| Crystal | Symmetry | System | Method | Remark | Relative energy vs. the R3 ordering with 100% heteroatomic pairs [meV atom⁻¹] |
|---|---|---|---|---|---|
| SnZnGe2O6 | R3 | R3 order with 29% unlike pairs | r²SCAN | doubtful | -36.19 |